First-principles data

At the r²SCAN level, RuPt2Au (P4/mmm) shows a density of states within about 0.2 eV of the Fermi level of 1.057 states/eV per atom, a mean Fermi velocity of 3.595 10⁵ m/s, a Drude plasma energy (mean over directions) of 6.180 eV, a Drude plasma energy (in the basal plane) of 6.528 eV, a Drude plasma energy (along c) of 5.419 eV and a resistivity times mean free path, ρλ (mean over directions) of 6.753 10⁻¹⁶ Ω m².

At the BLYP level, Ir2CuAl (P4mm) shows a density of states within about 0.2 eV of the Fermi level of 0.846 states/eV per atom and a mean Fermi velocity of 3.246 10⁵ m/s.